Computed values

titanium vanadium oxide (TiV2O4) (Fd-3m), (311) face, top layer 4 O, then Ti, 3 V, Ti, 4 O and V, from the bulk band edges by r2SCAN+U → ionization potential 3.91 eV
MgCN2 (magnesium cyanamide) (P6_3/mmc), (10-11) face, top layer a half layer of Mg, then N, from the bulk band edges by HSE06 → ionization potential 5.21 eV
Pb3P2S8 (P213), (110) surface, ending in half a plane of Pb2S4 over S, from the bulk band edges by HSE06 → ionization potential 6.39 eV
MgMn(CO3)2 (R-3), (01-12) surface, ending in half a plane of O over half a plane of C2O2, half a plane of O and MgMn, from the bulk band edges by HSE06 → ionization potential 7.95 eV
BaPtF6 (barium hexafluoroplatinate) (R-3m), (10-10) face, top layer F, then 2 F and BaPt, from the bulk band edges by HSE06 → ionization potential 9.33 eV
huntite-type holmium aluminum borate, (01-12) face, top layer O, then AlBO (out of HoAlB2O2), O and O, from the bulk band edges by r²SCAN (remark: 4f levels left out) → ionization potential 7.75 eV
chalcopyrite ZnSnN2 (I-42d), (110) surface, ending in ZnSnN2 over ZnSnN2, from the bulk band edges by r²SCAN → ionization potential 5.65 eV
MgRh2SnO6 (R3), (0001) surface, ending in Rh over 3 O and Mg, from the bulk band edges by HSE06 → ionization potential 7.04 eV